At the rev-vdW-DF2 with spin-orbit coupling level, a bilayer of GaSe-type GaInSe2 (Se-Ga-In-Se from the bottom) on GaSe-type GaInSe2 (Se-In-Ga-Se from the bottom) in AbbA BccB stacking (sites lettered from the bottom, anions in capitals) (remark: not checked against measurements) shows a site-averaged interlayer electrostatic potential difference φ_upper − φ_lower of -22.8 mV.
According to rev-vdW-DF2 with spin-orbit coupling, a parallel bilayer of WSi2N4 in AbBcBbA BcCaCcB stacking (under a vertical pressure of 2 GPa, sites lettered from the bottom, anions in capitals) (remark: not checked against measurements) has a site-averaged interlayer electrostatic potential difference φ_upper − φ_lower of 199.8 mV.